We ran PBEsol on Nb3Si2Zr (space group Fmm2) and found that its volume is 16.6 Å³ per atom.
We ran GW (G₀W₀@HSE06) on ordered GeSe0.25Te0.75 (space group Pm) (+1.6% uniaxial strain along [100], other dimensions held) and found that its calculated band gap is 0.32 eV.